Computed values

When W on Ti's site in rutile TiO2 (space group P42/mnm) (charge 0, spin 1, about Cs symmetry, nucleus: O with 3 Ti at 1.88 to 2.03 Å, 2.03 Å from the atom with the most spin) is calculated with PBEsol on HSE06 geometries, the isotropic ¹⁷O HFCC is 2.14 MHz, the ¹⁷O anisotropic hfi parameter (A∥ − a)/2 is -1.00 MHz, the ¹⁷O quadrupole coupling constant is 0.98 MHz and the Voronoi atomic spin population ρ is 0.011 electrons.

When N substituting for O adjacent to a Mg vacancy in rock salt magnesium oxide (charge -1, spin 1, about C2v symmetry, nucleus: O with 5 Mg at 1.99 to 2.06 Å, 3.05 Å from the atom with the most spin, mean of 4 alike) is calculated with r2SCAN on HSE06 geometries (remark: in a test radical the isotropic part was over 25% off the all-electron value), the isotropic ¹⁷O HFCC is -3.30 MHz and the ¹⁷O anisotropic hfi parameter (A∥ − a)/2 is -3.06 MHz.

We ran PBEsol on HSE06 geometries on W substituting for Hf adjacent to the H interstitial in m-hafnium oxide (charge +1, spin 1, about C1 symmetry, nucleus: O with 1 W at 2.12 Å and 3 Hf at 2.15 to 2.27 Å, 2.12 Å from the atom with the most spin) and found that its isotropic ¹⁷O HFCC is 0.04 MHz, its ¹⁷O anisotropic hfi parameter (A∥ − a)/2 is -2.90 MHz, its ¹⁷O quadrupole coupling constant is -1.85 MHz and its Voronoi atomic spin population ρ is 0.067 electrons.

When Ir on Zr's site in monoclinic ZrO2 (space group P21/c) (charge +2, spin 3/2, about C1 symmetry, nucleus: O with 1 Ir at 1.87 Å and 2 Zr at 2.18 to 2.25 Å, 1.87 Å from the atom with the most spin) is calculated with r2SCAN on HSE06 geometries (remark: in a test radical the isotropic part was over 25% off the all-electron value), the isotropic ¹⁷O HFCC is -12.5 MHz and the ¹⁷O anisotropic hfi parameter (A∥ − a)/2 is 7.67 MHz.

When Sc substituting for Hf adjacent to Ta substituting for Hf in ordered Hf₀.₅Zr₀.₅O₂ (space group No. 7) (polar orthorhombic phase, Hf and Zr in alternate (001) planes, charge +1, spin 1/2, about C1 symmetry, nucleus: O with 1 Sc at 2.16 Å, 1 Hf at 2.25 Å and 1 Zr at 2.27 Å, with the most spin) is calculated with HSE06, the isotropic ¹⁷O HFCC is -46.1 MHz, the ¹⁷O anisotropic hfi parameter (A∥ − a)/2 is -121 MHz, the ¹⁷O quadrupole coupling constant is -13.9 MHz, the EFG asymmetry parameter η is 0.04, the Voronoi atomic spin population ρ is 0.811 electrons and the net s-electron spin within the atom's projector augmented-wave sphere is 0.012 electrons.

We ran DD-PBE0 on HSE06 geometries on Hf substituting for Al adjacent to Zn substituting for Al in corundum (alumina) (charge -1, spin 1/2, about C1 symmetry, nucleus: O with 3 Al at 1.81 to 1.94 Å and 1 Hf at 2.08 Å, 2.08 Å from the atom with the most spin) and found that its isotropic ¹⁷O HFCC is 2.70 MHz, its ¹⁷O anisotropic hfi parameter (A∥ − a)/2 is -6.12 MHz, its ¹⁷O quadrupole coupling constant is 2.13 MHz and its Voronoi atomic spin population ρ is 0.071 electrons.

We ran DD-PBE0 on HSE06 geometries on Mn substituting for Ge in tetragonal germanium dioxide (charge -1, spin 2, about D2h symmetry, nucleus: O with 2 Ge at 1.81 Å and 1 Mn at 2.04 Å, 2.04 Å from the atom with the most spin, mean of 2 alike) and found that its isotropic ¹⁷O HFCC is -22.0 MHz, its ¹⁷O anisotropic hfi parameter (A∥ − a)/2 is -2.05 MHz, its ¹⁷O quadrupole coupling constant is 6.69 MHz and its Voronoi atomic spin population ρ is 0.065 electrons.

When Mn substituting for Ti in tetragonal strontium titanate (charge -1, spin 2, about C1 symmetry, nucleus: O with 1 Ti at 1.93 Å, 1 Mn at 1.95 Å and 4 Sr at 2.62 to 2.87 Å, 1.95 Å from the atom with the most spin) is calculated with DD-PBE0 on HSE06 geometries (remark: some of the distortion may be the host's own), the isotropic ¹⁷O HFCC is -2.81 MHz, the ¹⁷O anisotropic hfi parameter (A∥ − a)/2 is 0.94 MHz, the ¹⁷O quadrupole coupling constant is -2.82 MHz and the Voronoi atomic spin population ρ is 0.030 electrons.

When Zr substituting for Si adjacent to the Cu interstitial in α-quartz silica (charge +2, spin 1/2, about C1 symmetry, nucleus: O with 2 Si at 1.68 Å and 1 Cu at 1.92 Å, 1.92 Å from the atom with the most spin) is calculated with DD-PBE0 on HSE06 geometries, the isotropic ¹⁷O HFCC is -28.7 MHz, the ¹⁷O anisotropic hfi parameter (A∥ − a)/2 is -6.83 MHz, the ¹⁷O quadrupole coupling constant is 5.17 MHz and the Voronoi atomic spin population ρ is 0.031 electrons.

When Sn on Y's site in cubic Y2O3 (space group Ia-3) (charge 0, spin 1/2, on the Y site with 6 O at a mean 2.28 Å, about S6 symmetry, nucleus: O with 3 Y at 2.26 to 2.33 Å and 1 Sn at 2.27 Å, 2.27 Å from the atom with the most spin, mean of 6 alike) is calculated with DD-PBE0 on HSE06 geometries (remark: this charge is never the stable one), the isotropic ¹⁷O HFCC is -75.2 MHz, the ¹⁷O anisotropic hfi parameter (A∥ − a)/2 is -11.4 MHz, the ¹⁷O quadrupole coupling constant is -3.09 MHz and the Voronoi atomic spin population ρ is 0.085 electrons.

When C substituting for O adjacent to Si substituting for Ga in β-gallium oxide (space group No. 12) (charge 0, spin 1/2, on the Ga site with 4 O at a mean 1.84 Å and the O site with 3 Ga at a mean 1.87 Å, about C1 symmetry, nucleus: O with 3 Ga at 1.85 to 1.93 Å, 2.76 Å from the atom with the most spin) is calculated with r2SCAN on HSE06 geometries (remark: in a test radical the isotropic part was over 25% off the all-electron value), the isotropic ¹⁷O HFCC is -29.4 MHz and the ¹⁷O anisotropic hfi parameter (A∥ − a)/2 is -7.64 MHz.

We ran r2SCAN on HSE06 geometries on P substituting for Si adjacent to Y substituting for Hf in hafnium silicate (space group No. 141) (charge +1, spin 1/2, about Cs symmetry, nucleus: O with 1 Si at 1.69 Å, 1 Hf at 2.25 Å and 1 Y at 2.48 Å, with the most spin) (remark: in a test radical the isotropic part was over 25% off the all-electron value) and found that its isotropic ¹⁷O HFCC is -50.9 MHz and its ¹⁷O anisotropic hfi parameter (A∥ − a)/2 is -66.9 MHz.

We ran r2SCAN on HSE06 geometries on Zn substituting for Sn in tetragonal rutile tin dioxide (charge +1, spin 3/2, about Cs symmetry, nucleus: O with 2 Sn at 2.15 to 2.16 Å and 1 Zn at 2.36 Å, with the most spin, mean of 2 alike) (remark: a lower, rearranged state exists; in a test radical the isotropic part was over 25% off the all-electron value) and found that its isotropic ¹⁷O HFCC is -32.9 MHz and its ¹⁷O anisotropic hfi parameter (A∥ − a)/2 is -41.7 MHz.

When O substituting for As adjacent to the H interstitial in zinc blende gallium arsenide (space group No. 216) (charge +1, spin 1/2, about Cs symmetry, nucleus: O with 1 H at 0.99 Å and 2 Ga at 2.02 to 2.03 Å, part of the defect, 3.24 Å from the atom with the most spin) is calculated with PBEsol on HSE06 geometries (remark: this charge is never the stable one), the isotropic ¹⁷O HFCC is -96.0 MHz, the ¹⁷O anisotropic hfi parameter (A∥ − a)/2 is -7.60 MHz, the ¹⁷O quadrupole coupling constant is 6.63 MHz and the Voronoi atomic spin population ρ is 0.053 electrons.

When Al substituting for Si adjacent to P substituting for Si in disilicon dinitride oxide (space group No. 36) (charge +1, spin 1/2, about C1 symmetry, nucleus: O with 2 Si at 1.62 Å, 2.68 Å from the atom with the most spin) is calculated with HSE06, the isotropic ¹⁷O HFCC is -5.03 MHz, the ¹⁷O anisotropic hfi parameter (A∥ − a)/2 is -5.27 MHz, the ¹⁷O quadrupole coupling constant is -5.41 MHz, the EFG asymmetry parameter η is 0.19, the Voronoi atomic spin population ρ is 0.027 electrons and the net s-electron spin within the atom's projector augmented-wave sphere is 0.001 electrons.

We ran DD-PBE0 on HSE06 geometries on Li substituting for Zn adjacent to S substituting for O in wurtzite zinc oxide (charge 0, spin 1/2, about Cs symmetry, nucleus: O with 1 Li at 1.87 Å and 3 Zn at 1.94 to 1.95 Å, 3.19 Å from the atom with the most spin, mean of 2 alike) (remark: this charge is never the stable one) and found that its isotropic ¹⁷O HFCC is -9.33 MHz, its ¹⁷O anisotropic hfi parameter (A∥ − a)/2 is -8.61 MHz, its ¹⁷O quadrupole coupling constant is 2.71 MHz and its Voronoi atomic spin population ρ is 0.050 electrons.